Formula, Space group, Method, Volume [Å³/atom]
AgGe₂P₃, No. 44, HSE06, 20.9